Simulation summary

Calculations on bis(tert-butylimido)bis(dimethylamido)molybdenum adsorbed on a full inhibitor layer of (dimethylamino)trimethylsilane (bound by SiMe3(NMe2) + H* → SiC3H9* + C2H7N; 2.7 per nm²) on amorphous Al2O3 with 7.2 OH/nm² (supercell area of 1.11 nm²) with transition-state theory on r²SCAN+rVV10 (remark: not checked against measurements; crowded by its periodic images; one patch of a glass that a learned potential made; the slab has a lower form; with estimated vibrations) yield an Arrhenius activation energy of molecular desorption at 250 °C of 0.77 eV, a log10 of the pre-exponential factor for molecular desorption in s⁻¹ at 250 °C of 19.7, a log10 of the first-order rate constant for molecular desorption in s⁻¹ at 150 °C of 10.5 and a log10 of the first-order rate constant for molecular desorption in s⁻¹ at 250 °C of 12.3.
Calculations on Mo_6 on Si(111) terminated with 1 ML CH3, counted as one CH3 per top Si atom (most stable configuration found, no reaction with the surface) with HSE06+D3(BJ)//r²SCAN+rVV10 (remark: the same calculation in r2SCAN+rVV10 missed its lab check; an atom lies within the surface; includes the cost of raising sunken adatoms to the surface; rests on an intact structure that is metastable against reacting with the surface) yield an Eb = [n E_adatom/slab − E_cluster/slab − (n − 1) E_slab]/n of 0.62 eV.
With HSE, we obtain for Sn incorporated on the Ga sublattice (Sn_Ga) in zinc-blende gallium arsenide (net charge +1 e) a Sn self-force constant (same in all directions) of 11.8 eV/Å².
With PBEsol on HSE06 geometries, we obtain for the model's 5 O atoms bonded to one C and one Si in the amorphous SiO2 in a stack of SiO2 layer on the 4H-SiC(1-100) surface (remark: atoms' shifts narrowly missed their lab check; one small model of the interface) a mean initial-state O 1s core-level shift (CLS), referenced to the average BE inside the a-SiO2 of 0.45 eV, a min. initial-state O 1s CLS (vs. a-SiO2 interior average) of 0.35 eV and a maximum initial-state O 1s core-level shift relative to the mean line inside the amorphous SiO2 of 0.60 eV.
Calculations on an O vacancy with two H inside, in amorphous InGaO (cation ratio In:Ga = 3:1) (site-averaged) with DD-PBE0 + transition-state theory with r²SCAN prefactors (remark: a learned potential made the glass; not checked against measurements; only 4 of 8 sites gave a value; a larger cell would probably lower r2SCAN's barrier at most sites) yield a log10 of the per-second rate, lowest barrier, for 2 M–H → H2 at charge 0 and 100 °C of -2.7, a log10 of the per-second rate, lowest barrier, for 2 M–H → H2 at charge 0 and 250 °C of 1.9 and a log10 of the per-second rate, lowest barrier, for 2 M–H → H2 at charge 0 and 400 °C of 4.5.
With rev-vdW-DF2 on r²SCAN+rVV10 geometries, we obtain for Sb on free-standing graphene with a 21.8° tilt GB (5-7 defects) (remark: not checked against measurements; assumes that the spin changes freely) an Eb for penetration through the sheet, from the landing site of 7.52 eV.
Calculations on the etch step (*O)SiF3 + FNO(g) → *ONO + SiF4(g) (FNO breaking the last Si-O back bond; once the site has reacted with 2 HF) on α-cristobalite SiO2(101) with a surface fluorine density of 4.9 nm⁻² (in-plane cell area of 1.63 nm²) with r²SCAN+rVV10 yield a dipole moment change Δμz per cell (z pointing out of the surface, after minus before the step, any volatile product removed) of 0.31 e Å.
With PBE0-D3(BJ), we obtain for the gas-phase reaction TaF5(SMe2) → TaF5 + Me2S (remark: not checked against measurements) a bond strength as the dissociation enthalpy at T = 298 K of 92.8 kJ mol⁻¹ and a reaction entropy ΔSr (298 K, 1 bar) of 155 J/(mol K).
Calculations on the reaction cyclo[C(CH2CH3)CH2CH2CHCH]* → EtCpH* + H* on Ni/Si-terminated NiSi(010) (axes b < a < c) (EtCpH: 1-ethylcyclopentadiene) with harmonic transition-state theory on rev-vdW-DF2 (remark: this method missed its lab check on barriers) yield a 200 °C forward rate constant, log10(k/s⁻¹) of 9.5, a 300 °C forward rate constant, log10(k/s⁻¹) of 10.1, a 400 °C forward rate constant, log10(k/s⁻¹) of 10.6 and a log10 kb (s⁻¹ per site, unit coverages) at 300 °C of 4.4.
Calculations on an O interstitial (O_i) in Ru2Si (space group #62) with r²SCAN (remark: not checked against measurements) yield a relative formation energy of O (most stable site = 0) under extreme Ru-rich conditions, at which a native defect forms at no energy cost of 0.00 eV, a relative formation energy of O (most stable site = 0) under extreme Si-rich conditions, at which a native defect forms at no energy cost of 0.10 eV and a relative formation energy of O (most stable site = 0) at chemical potentials midway between the two limits of 0.00 eV.
With ωB97M-V/SMD//B3LYP-D4, we obtain for the second activated complex formed as HBr splits the indium–arsenic bond of InCl2(H2O)-AsH2 (a cluster mimicking InAs) in aqueous solution (3 further explicit waters, etchant at 1 mol/L, its parts already together, a path on which the metal first binds the new group; at this point: H transfer) a WBI of the In–As bond to the leaving group of 0.77, an intrinsic atomic orbital (IAO) charge on the In center of 0.95 e and an IAO partial charge of the leaving arsenic atom of 0.17 e.
Calculations on the reaction SiH2N(C(CH3)(NCH3))(CH3)* → SiHN(C(CH3)(NCH3))(CH3)* + H* on Sc/Si-terminated ScSi(010) (axes c < a < b) with harmonic transition-state theory on RPBE//rev-vdW-DF2 (remark: the program warned about an electronic state; no saddle, as the path falls straight to the products) yield a 200 °C forward rate constant, log10(k/s⁻¹) of 6.8, a 300 °C forward rate constant, log10(k/s⁻¹) of 7.8, a 400 °C forward rate constant, log10(k/s⁻¹) of 8.5 and a log10 kb (s⁻¹ per site, unit coverages) at 300 °C of 5.8.
With HISS, we obtain for N on O's site in amorphous In-Ga-Zn oxide (In:Ga:Zn = 1:1:2) (mean over sites) (remark: a learned potential made the glass; not checked against measurements, and a related check on crystals missed; a single hole may be bound too weakly) an effective electron–electron correlation energy U of 0.30 eV.
Calculations on a shorted FeCAP made of (111)-oriented Pca21 Hf0.5Zr0.5O2 and Ru(0001) electrodes (6 cation planes thick, ordered alloy, hcp Ru strained to fit the film, abrupt single-domain model, polarization counted from cubic fluorite, with 1/2 O added and 1/2 H added for each outermost cation at its top interface, polarized toward the top interface) with PBEsol on r²SCAN+rVV10 geometries (remark: not checked against measurements; the film became distorted at an interface) yield a Δ(E_CBM − EF) at the top interface relative to the stoichiometric termination of 0.53 eV.
Calculations on dissociative electron capture by IBr to give I + Br⁻ in the gas phase with CCSD(T)//ωB97X-D3(BJ) (remark: not checked against measurements) yield a reaction threshold energy from thermochemistry at 0 K of -1.59 eV.
With ωB97M-V//PBE0-D3(BJ), we obtain for the gas-phase reaction ZnF → Zn + F a bond strength as the dissociation enthalpy at T = 298 K of 283.9 kJ mol⁻¹, a Gibbs free energy of reaction at 298 K and 1 bar of 258 kJ mol⁻¹, a Gibbs free energy of reaction at 500 K and 1 bar of 240 kJ mol⁻¹ and a Gibbs free energy of reaction at 700 K and 1 bar of 221 kJ mol⁻¹.